First-principles data

amorphous SiO2 with 4.1 OH per nm², reaction [C5H13O2Si]* + Ru(dmbd)(CO)3 → [C5H13O2Si]Ru(dmbd)(CO)2* + CO (Ru(dmbd)(CO)3 = tricarbonyl(2,3-dimethylbutadiene)ruthenium) at a full inhibitor layer of trimethoxy(propyl)silane (bound by Si(nPr)(OMe)3 + H* → SiC5H13O2* + CH4O; 2.8 per nm²), 1.45 nm² cell, gas at 10 Pa | transition-state theory on ωB97M-V//r²SCAN+rVV10 (remark: not checked against measurements; one patch of a glass that a learned potential made; the slab has a lower form; with estimated vibrations) | Arrhenius activation energy of the reaction from the adsorbed state (250 °C) 1.86 eV | log10 of the rate constant of the reaction from the adsorbed state in s⁻¹ (250 °C) -6.9 | log10 of the reverse rate constant in s⁻¹ (250 °C) 9.1 | log10 of the reaction probability per collision (250 °C) -20.0
amorphous Si2N2O with surface coverages of 1.7 nm⁻² for NH2, 3.4 nm⁻² for OH and 3.4 nm⁻² for NH, reaction O-H* + Si3H8 → O-SiH(SiH3)2* + H2, supercell area 1.18 nm², p_gas = 10 Pa | transition-state theory on r²SCAN+rVV10 (remark: this method missed its lab check on sticking probabilities; its edge-sharing tetrahedra may be unusually reactive; one patch of a glass that a learned potential made; the slab has a lower form) | Arrhenius activation energy of the reaction from the adsorbed state (250 °C) 1.33 eV | log10 of the prefactor of the reaction from the adsorbed state in s⁻¹ (250 °C) 12.5 | log10 of the rate constant of the reaction from the adsorbed state in s⁻¹ (250 °C) -0.4 | log10 of the reverse rate constant in s⁻¹ (250 °C) -5.9 | log10 of the reaction probability per collision (250 °C) -13.2
hydroxylated m-ZrO2(-111) surface (4.5 bridging OH/nm²), reaction [C4H10O3P]H* + MoO2Cl2 → [C4H10O3P]MoO2Cl* + HCl at a full inhibitor layer of butylphosphonic acid (bound by BuPO3H2 + OH* → PC4H10O3* + H2O; 4.5 per nm²), supercell area 1.33 nm², p_gas = 10 Pa | transition-state theory on ωB97M-V//r²SCAN+rVV10 (remark: not checked against measurements; an unconfirmed saddle; the reference layer relaxed to a lower form; with estimated vibrations) | Arrhenius activation energy of the reaction from the adsorbed state (400 °C) 0.69 eV | log10 of the rate constant of the reaction from the adsorbed state in s⁻¹ (400 °C) 7.3 | log10 of the reaction probability per collision (400 °C) -6.0
a-HfO2 with an OH site density of 6.7 sites/nm², reaction [C4H9S]* + HfCp(NMe2)3 → NMe2* + [C4H9S]Hf(C5H5)(NMe2)2 (HfCp(NMe2)3 = (cyclopentadienyl)tris(dimethylamido)hafnium) at a full inhibitor layer of butanethiol (bound by BuSH + OH* → C4H9S* + H2O; 3.3 per nm²), supercell area 1.19 nm², p_gas = 10 Pa | transition-state theory on rev-vdW-DF2//r²SCAN+rVV10 (remark: not checked against measurements; from a constrained structure, not a true saddle; one patch of a glass that a learned potential made; with estimated vibrations) | Arrhenius activation energy of the reaction from the adsorbed state (250 °C) 1.51 eV | log10 of the rate constant of the reaction from the adsorbed state in s⁻¹ (250 °C) -2.8 | log10 of the reverse rate constant in s⁻¹ (250 °C) 3.2 | log10 of the reaction probability per collision (250 °C) -16.0
amorphous Al2O3 with 7.2 OH per nm², reaction [C2H5S2]* + MoO2Cl2 → Cl* + [C2H5S2]MoO2Cl at a full inhibitor layer of 1,2-ethanedithiol (bound by ethanedithiol + OH* → C2H5S2* + H2O; 2.7 per nm²), less one molecule per cell,, 1.11 nm² cell, gas at 10 Pa | transition-state theory on rev-vdW-DF2//r²SCAN+rVV10 (remark: not checked against measurements; one patch of a glass that a learned potential made; the slab has a lower form; with estimated vibrations) | Arrhenius activation energy of the reaction from the adsorbed state (400 °C) 0.84 eV | log10 of the rate constant of the reaction from the adsorbed state in s⁻¹ (400 °C) 7.0 | log10 of the reverse rate constant in s⁻¹ (400 °C) 8.4 | log10 of the reaction probability per collision (400 °C) -1.9
bare Cu(111), reaction RuO4 → RuO3* + O* at a full inhibitor layer of 1,2,4-triazole (bound by triazole → C2H2N3* + ½ H2; 5.4 per nm²), less one molecule per cell,, 1.48 nm² cell, gas at 10 Pa | transition-state theory on r²SCAN+rVV10 (remark: not checked against measurements; an unconfirmed saddle; the inhibitors move aside, over an unknown barrier; with estimated vibrations) | Arrhenius activation energy of the reaction from the adsorbed state (250 °C) 0.77 eV | log10 of the prefactor of the reaction from the adsorbed state in s⁻¹ (250 °C) 13.2 | log10 of the rate constant of the reaction from the adsorbed state in s⁻¹ (250 °C) 5.8 | log10 of the reverse rate constant in s⁻¹ (250 °C) 10.7 | log10 of the forward rate per site in s⁻¹, ignoring the reverse reaction (250 °C) 4.2
amorphous Si3N4 with 4.3 NH2 and 4.3 NH per nm², reaction N-H* + PH2(tBu) → N-PH(tBu)* + H2 (PH2(tBu) = (tert-butyl)phosphine), 1.16 nm² cell, gas at 10 Pa | transition-state theory on ωB97M-V//r²SCAN+rVV10 (remark: r2SCAN+rVV10 missed its lab check on sticking probabilities; its edge-sharing tetrahedra may be unusually reactive; one patch of a glass that a learned potential made; the slab has a lower form; with estimated vibrations) | Arrhenius activation energy of the reaction from the adsorbed state (250 °C) 2.34 eV | log10 of the rate constant of the reaction from the adsorbed state in s⁻¹ (250 °C) -11.7 | log10 of the reverse rate constant in s⁻¹ (250 °C) -6.8 | log10 of the reaction probability per collision (250 °C) -23.4
clean (0001) facet of Ru, reaction C5H7O2* + H2O → Hacac + OH* at a full inhibitor layer of acetylacetone (enol) (bound by Hacac → C5H7O2* + ½ H2; 2.5 per nm²), supercell area 1.57 nm², p_gas = 10 Pa | transition-state theory on rev-vdW-DF2//r²SCAN+rVV10 (remark: r2SCAN+rVV10 missed its lab check on layers' densities and losses; a higher saddle may lie on the way) | Arrhenius activation energy of the reaction from the adsorbed state (250 °C) 0.60 eV | log10 of the rate constant of the reaction from the adsorbed state in s⁻¹ (250 °C) 7.2 | log10 of the reverse rate constant in s⁻¹ (250 °C) 8.9 | log10 of the reaction probability per collision (250 °C) -6.4